gaseous Ge(SH)3, name: tris(sulfanyl)germanium by ωB97M-V//ωB97X-D3(BJ) (remark: not checked against measurements) => vertical ionization potential 8.03 eV, adiabatic ionization energy (AIE) 7.00 eV, electron affinity at the fixed neutral geometry 2.03 eV, EA_ad 2.87 eV, vertical detachment energy of the anion 3.57 eV
gaseous GaMe2(Me-amd), name: (N,N'-dimethylacetamidinato)dimethylgallium by PBE0-D3(BJ)//ωB97X-D3(BJ) (remark: not checked against measurements) => vertical ionization potential 7.56 eV, adiabatic ionization energy (AIE) 7.25 eV
gaseous HfF, name: hafnium monofluoride by ωB97M-V//ωB97X-D3(BJ) (remark: not checked against measurements; spin-contaminated) => vertical ionization potential 7.24 eV, adiabatic ionization energy (AIE) 7.15 eV
gaseous Ni(CO)3(NMe3), name: tricarbonyl(trimethylamine)nickel by B2GP-PLYP-D3(BJ)//ωB97X-D3(BJ) (remark: not checked against measurements; the double hybrid and the other functionals disagree) => vertical ionization potential 9.36 eV, adiabatic ionization energy (AIE) 8.94 eV
gaseous IrH(PF3), name: hydrido(trifluorophosphine)iridium by ωB97M-V//ωB97X-D3(BJ) (remark: not checked against measurements) => vertical ionization potential 8.09 eV, adiabatic ionization energy (AIE) 7.82 eV, electron affinity at the fixed neutral geometry 1.01 eV, vertical detachment energy of the anion 2.98 eV
gaseous InH3(NCMe), name: (acetonitrile)trihydridoindium by ωB97M-V//ωB97X-D3(BJ) (remark: not checked against measurements) => vertical ionization potential 9.44 eV, adiabatic ionization energy (cation is a weakly bound complex of fragments) 8.45 eV, AEA (anion consists of loosely bound fragments) 0.44 eV, VDE (fragmented anion, loosely held together) 1.59 eV
gaseous ZrCl2(OMe), name: dichloro(methoxo)zirconium by r2SCAN-D4//ωB97X-D3(BJ) (remark: not checked against measurements) => vertical ionization potential 7.32 eV, adiabatic ionization energy (AIE) 7.08 eV, electron affinity at the fixed neutral geometry 0.66 eV, EA_ad 0.79 eV, vertical detachment energy of the anion 0.83 eV
gaseous AlHFCl, name: chlorofluorohydridoaluminium by B2GP-PLYP-D3(BJ)//ωB97X-D3(BJ) => vertical ionization potential 12.24 eV, adiabatic ionization energy (AIE) 11.41 eV
gaseous MnH, name: manganese monohydride by r2SCAN-D4//ωB97X-D3(BJ) (remark: not checked against measurements; a ground state's spin is unsure) => vertical ionization potential 7.17 eV, adiabatic ionization energy (AIE) 7.08 eV, electron affinity at the fixed neutral geometry 0.71 eV, EA_ad 0.72 eV
gaseous IrCp, name: (cyclopentadienyl)iridium by r2SCAN-D4//ωB97X-D3(BJ) (remark: not checked against measurements) => vertical ionization potential 6.65 eV, adiabatic ionization energy (AIE) 6.60 eV, electron affinity at the fixed neutral geometry 1.12 eV, EA_ad 1.21 eV, vertical detachment energy of the anion 1.48 eV
gaseous PCl3, name: phosphorus trichloride by CCSD(T)//ωB97X-D3(BJ) => vertical ionization potential 10.46 eV
gaseous GaMe(NMe2), name: (dimethylamido)(methyl)gallium by CCSD(T)//ωB97X-D3(BJ) (remark: not checked against measurements) => vertical ionization potential 7.28 eV, adiabatic ionization energy (AIE) 6.13 eV, electron affinity at the fixed neutral geometry 0.85 eV, EA_ad 1.29 eV, vertical detachment energy of the anion 1.62 eV